DFT results

When an isolated pair of neutral Ru and Ag atoms (lowest electronic state found, relative to the separate atoms) is calculated with scalar-relativistic Hartree-Fock (remark: not checked against measurements), the two-body interaction energy at 2.4 Å separation is 0.285 eV. When an isolated pair of neutral Mg and Al atoms (lowest electronic state found, relative to the separate atoms) is calculated with scalar-relativistic r2SCAN (remark: not checked against measurements), the two-body interaction energy at 0.8 Å separation is 100.3 eV, the two-body interaction energy at 0.9 Å separation is 63.74 eV, the two-body interaction energy at 1 Å separation is 42.62 eV, the two-body interaction energy at 1.1 Å separation is 29.86 eV, the two-body interaction energy at 1.2 Å separation is 21.70 eV and the two-body interaction energy at 1.3 Å separation is 16.16 eV.